DFT results

formula  system  functional  remark  result
gas-phase dissociation RuEt(CO)2 → Ru(CO)2 + C2H5  -  PBE0-D3(BJ)//ωB97X-D3(BJ)  not checked against measurements  bond dissociation energy (BDE) at 0 K 2.55 eV
the reaction CH3NH2* → CH2NH2* + H* on Ni(111)  -  rev-vdW-DF2  this method missed its lab check  ETS − EIS, with the adsorbed reactant as initial state 0.89 eV; transition-state energy referenced to the vapor-phase reactant -0.26 eV
the gas-phase reaction cyclo[CH(CH2CH3)CH2CH2CH2CH2CH2] → cyclo[CH2CH2CH2CH2CH2CH] + C2H5  -  ωB97M-V//PBE0-D3(BJ)  -  ΔrH(298 K) 364.4 kJ mol⁻¹
unpassivated silicon (100) in the p(2×2) tilted-dimer structure  reacted BF3 (split into BF2 (on Si) and F (on Si)), coverage = 0.85/nm2  r2SCAN on r2SCAN+rVV10 geometries  other products may be lower  E_vac(with adsorbate) − E_vac(without adsorbate) 0.30 eV
bcc Mo Σ13 (510)[001] symmetric tilt grain boundary containing Ag  solute at its minimum-energy site, area per solute 0.76 nm²  r²SCAN  -  minimum Ag-Mo distance from the solute 2.93 Å; Q_Bader(Ag solute) -0.47 e; silver solute atomic volume from Voronoi analysis 19.7 Å³
amorphous InGaZnO4 cooled from the melt at 3 K/ps  O atom (bonded to 2 In, 1 Ga and 1 Zn; 3.12 Å from the defect) at an O vacancy holding one H (charge -1; as H on metal; the missing O was bonded to 1 In, 1 Ga and 1 Zn; nearest metals In at 1.7 Å, Ga at 1.8 Å, Zn at 2.1 Å, Zn at 2.8 Å and Ga at 3.1 Å)  r²SCAN  not checked against measurements; a learned potential made the glass; metals trap two of the electrons, and in HSE06 such forms are almost never as stable as charge +1; without the cell's charged background, about 0.2 eV higher per unit of positive charge; with the core hole its sign may differ  O 1s binding energy shift without final-state effects, relative to the O average in the defect-free film 0.29 eV; change in the atom's initial-state O 1s binding energy on introducing the defect -0.10 eV
gaseous SnMe3(OAc)⁺  doublet, cation of: (acetato)trimethyltin  ωB97X-D3(BJ)  -  Hirshfeld charge of the tin atom 0.71 e; lowest net Hirshfeld charge of an individual CH₃ ligand 0.05 e; most positive Hirshfeld ligand charge q(CH3) 0.23 e; Hirshfeld charge on the acetato ligand -0.04 e; unpaired spin population on tin from Hirshfeld analysis 0.12; minimum Hirshfeld spin population of an individual coordinated methyl group 0.04
gas-phase dissociation AsH2Me → AsHMe + H  -  ωB97M-V//ωB97X-D3(BJ)  not checked against measurements  bond dissociation energy (BDE) at 0 K 3.06 eV